Formula	Symmetry	Theory	Remark	Wavenumber of the lowest-lying optical phonon at the Brillouin zone centre (negative if imaginary) [cm⁻¹]
LaAuAs	P3m1	PBEsol	-	34.61
BaCuBSe3	C2/m	r²SCAN	-	12.86
CaPt<sub>2</sub>Ga<sub>2</sub>	P4/nmm	PET-MAD-S 1.6 (machine-learned potential)	-	43.31
ScAuZnIn	F-43m	PBEsol	-	100.0
VPd<sub>3</sub>	P6<sub>3</sub>/mmc	MEAM (force field)	-	102.4
LaMn2SiN	Cmcm	PET-OMat-S (machine-learned potential)	not the ground state	116.9
MgHf<sub>4</sub>InN<sub>2</sub>	P-6m2	PET-OMat-S (machine-learned potential)	-	39.69
Bi<sub>2</sub>In<sub>3</sub>SbTe<sub>9</sub>	Cm	rVV10	-	31.63
Fe<sub>4</sub>Co<sub>4</sub>PtNi	Amm2	PBEsol	-	99.27
Li<sub>2</sub>TeF<sub>6</sub>	P-31m	PBEsol	doubtful	60.06
In<sub>4</sub>AlP<sub>4</sub>Sb	I-4m2	PET-OMat-S (machine-learned potential)	-	35.96
Ti<sub>3</sub>Mo<sub>2</sub>Pt	Cmmm	MACE-MPA-0 (machine-learned potential)	-	89.72
Mn<sub>2</sub>Co<sub>4</sub>Ga<sub>2</sub>C	I4/mmm	PBEsol	-	101.3
CuGe<sub>2</sub>As<sub>3</sub>	Cc	PET-OMAD-S (machine-learned potential)	-	49.63
LaCuNiGe<sub>2</sub>	P4/nmm	PBEsol	-	73.00
TaNb<sub>2</sub>	I4/mmm	PBEsol	-	149.5
Ir<sub>2</sub>NiO<sub>6</sub>	P4<sub>2</sub>/mnm	PET-OMat-S (machine-learned potential)	-	97.19
Zr<sub>2</sub>MoB<sub>6</sub>	P6/mmm	PBEsol	-	205.1
Ba<sub>2</sub>YS<sub>3</sub>	C2/m	SevenNet-l3i5 (machine-learned potential)	-	60.78
SnGe<sub>4</sub>S<sub>3</sub>Te<sub>2</sub>	R3m	PBEsol	-	37.73
HfZrSSe<sub>3</sub>	Cm	rVV10	-	55.17
Ta2MoFe	Fm-3m	EAM (force field)	-	125.3
Mg<sub>4</sub>ZrZn<sub>5</sub>	P4/mmm	PBEsol	-	63.28
AuAsTe	Pnma	PBEsol	-	22.33
Ti<sub>4</sub>Mo<sub>3</sub>	Cm	PBEsol	-	117.8
SnSi<sub>8</sub>C	R3m	PBEsol	-	52.31
FeCo<sub>3</sub>Ni<sub>3</sub>	R3m	PBEsol	-	59.07
Sc<sub>6</sub>Sn<sub>2</sub>O	P-3m1	MACE-MPA-0 (machine-learned potential)	-	106.0
Zr<sub>4</sub>Zn<sub>3</sub>Al	P4/mmm	PBEsol	-	73.17
Sc<sub>4</sub>Rh<sub>2</sub>Ga	R-3m	PET-MAD-S 1.6 (machine-learned potential)	-	86.39
Hf<sub>6</sub>In<sub>2</sub>N	P-3m1	PBEsol	-	55.19
Mg<sub>2</sub>IrZn<sub>2</sub>	C2/c	PBEsol	-	83.41